Simulation summary

Within r2SCAN, WMn3O6 (space group R3, no. 146) is found to have a net spin moment of 0.00 μB per atom.
SrK2P4O12 (space group I-4, no. 82) was studied in r2SCAN, where its net spin moment equals 0.00 μB per atom.
SnCaS2 (space group Cmcm, no. 63) was studied in r²SCAN+rVV10, where its net spin moment equals 0.00 μB per atom.
Within r2SCAN, full-Heusler MnRu2Ge is found to have a net spin moment of 0.00 μB per atom.
HgAu2S2 (space group P41212) was studied in r²SCAN+rVV10, where its net spin moment equals 0.00 μB per atom.
CrRbCl3 (space group C2/c, no. 15) was studied in r²SCAN+U+rVV10, where its net spin moment equals 0.00 μB per atom.
La3Y4Th4 (space group I4/mmm) was studied in PBEsol, where its net spin moment equals 0.00 μB per atom.
Within r2SCAN, CuNbB2O6 (space group R-3, no. 148) is found to have a net spin moment of 0.00 μB per atom.
rubidium lead trifluoride (RbPbF3) (space group R-3, no. 148) was studied in HSE06, where its net spin moment equals 0.00 μB per atom.
Zn6Pr2Ge3 (space group P-62m, no. 189) was studied in r2SCAN (remark: 4f moments left out), where its net spin moment equals 0.00 μB per atom.
Within HSEsol, LaLiSiS4 (space group Ama2, no. 40) is found to have a net spin moment of 0.00 μB per atom.
Within r²SCAN+rVV10, LiCuNb2S4 (space group Pmma) is found to have a net spin moment of 0.00 μB per atom.